Simulation summary

r2SCAN meta-GGA gives the (112̄0) InAlNSb surface (space group P3m1) (d_slab = 7.7 Å) an EA of 4.61 eV. RPBE gives a (11-20) film of GeTe (about 10 Å thick, with Pb for the outermost Ge) an EA of 3.56 eV.